DFT results

| Compound | Case | Theory | Remark | Lower limit of the common logarithm of the Ru(0001)-to-SiO2 uptake-rate ratio at 150 °C | Lower limit of the common logarithm of the Ru(0001)-to-SiO2 uptake-rate ratio at 250 °C | Lower limit of the common logarithm of the Ru(0001)-to-SiO2 uptake-rate ratio at 350 °C | Maximum log10 ratio of uptake rates, Ru(0001) over SiO2, at 150 °C (upper bound) | Maximum log10 ratio of uptake rates, Ru(0001) over SiO2, at 250 °C (upper bound) | Maximum log10 ratio of uptake rates, Ru(0001) over SiO2, at 350 °C (upper bound) |
|---|---|---|---|---|---|---|---|---|---|
| clean Ru(0001) surface versus an a-SiO2 surface with 4.1 OH groups per nm² | initial uptake of tricarbonyl(1,3-cyclohexadiene)ruthenium after the inhibitor aniline (100 Pa; a layer with a one-molecule gap in each cell wherever it stays), partial pressure of the precursor: 10 Pa | transition-state theory on r2SCAN+rVV10 (no better than guessing on published processes) | this method missed its lab check on sticking probabilities; first steps on ideal surfaces, not a film's selectivity; one patch of a glass that a learned potential made; the limits are for a further step that takes 1 s or no time; the slab has a lower form; this approach missed its lab check on selectivity; uptake on Ru(0001) may be too high; uptake on SiO2 may be too low | 4.6 | 4.8 | 4.9 | 12.4 | 13.5 | 12.0 |